Calculations on CuMnBiSe<sub>3</sub> in No. 11 with r2SCAN (remark: not the ground state) yield an E<sub>f</sub> of -0.5 eV per atom.
With r2SCAN, we obtain for a neutral La-on-Ru antisite (La<sub>Ru</sub>) in La<sub>2</sub>RuAgC in No. 123 (pure-element reservoirs, 30-atom supercell) a formation enthalpy of 3.4 eV.
Calculations on the (001) surface of Pd4Au5 in Immm (11.9 Å film) with r2SCAN yield a vacuum work function of 5.1 eV.
With LDA, we obtain for Rh at the Sn position (Rh<sub>Sn</sub>) in cubic SnO<sub>2</sub> in No. 205 (1-in-16 replacement) (remark: doubtful: it includes the strain energy of another functional's geometry) a substitution energy E<sub>sub</sub> of 3.6 eV.
Calculations on a neutral Hg vacancy defect (Vac<sub>Hg</sub>) (site 1 of 2) in Hg<sub>2</sub>Zn<sub>5</sub>S<sub>6</sub>Te in No. 160 (42-atom simulation cell) with LDA (remark: doubtful: the moment doesn't fit the electron count, so bands are partly filled on this k-mesh) yield a net μ<sub>spin</sub> per cell of 0.573 μ_B and a highest spin moment of any atom of 0.088 μ_B.
Calculations on BaPd<sub>2</sub>PSb in No. 69 with r2SCAN yield a density of states within about 0.4 eV of the Fermi energy of 0.406 states/eV per atom.
With rev-vdW-DF2, we obtain for Ru substituting for Al (site 1 of 3) in TiAl2 in Cmmm (1 in 24) (remark: doubtful: it includes the strain energy of another functional's geometry) a substitution energy E<sub>sub</sub> of -0.1 eV.
With HISS, we obtain for the (001) surface of TaRh2 in Pnma (16.5 Å film) a computed band gap of 0.0 eV.
Calculations on a neutral Mo-on-Ni antisite (Mo<sub>Ni</sub>) (site 1 of 2) in D022 MoNi<sub>3</sub> (supercell of 36 atoms, under molybdenum-rich conditions) with PET-MAD-S 1.6 (machine-learned potential) yield a formation enthalpy of 0.9 eV.
With vdW-DF-cx, we obtain for a (110)-oriented TiNb surface in No. 123 (thickness t = 7.2 Å) a computed band gap of 0.0 eV.
Calculations on Na2SiTeO6 in R3 with HSE06 yield a unit-cell edge length a of 4.972 Å and a c of 15.98 Å.
With r2SCAN, we obtain for a neutral Pt-on-Ag antisite (Pt<sub>Ag</sub>) in PtAgCu<sub>6</sub> in No. 123 (32-atom simulation cell) a mean radial displacement of the defect's first coordination shell (positive outward) of -0.020 Å and a maximum host-atom displacement of 0.025 Å.